{"formula": "defect complex of Al_Ga and H near the interface of amorphous Al2O3 on amorphous InGaZnO4", "case": "0.4 Å from interface 1 on the amorphous InGaZnO4 side", "xc": "HSE06", "remark": "one site in one model; includes a wider rearrangement of the stack; not checked against measurements", "energy to release H to an interstitial site 4.7 Å into amorphous InGaZnO4, Fermi level at the VBM of amorphous InGaZnO4 [eV]": 0.22, "binding energy versus interstitial H 4.7 Å into amorphous InGaZnO4, positive if bound, EF at the center of the a-InGaZnO4 band gap [eV]": 0.22, "binding energy versus interstitial H 4.7 Å into amorphous InGaZnO4, positive if bound, n-type limit with EF at the a-InGaZnO4 CBM [eV]": 0.22}